Computed values

Si(001)-(2×1):H surface (termination intact outside the sites involved), band of the bend of SiH bonded to two Si (the higher in wavenumber of 2 such; one mode per cell) at the reacting site after the step Cl* + H* → HCl(g) (with both atoms from the first of two neighbouring top atoms that aren't dimerised (SiH-Cl and SiH-H); each site atom also has an outer H), 2.4 nm² supercell
functional: r²SCAN+rVV10
remark: the product may have lower forms
harmonic wavenumber: 655 cm-1
harmonic wavenumber with D in place of H: 495 cm-1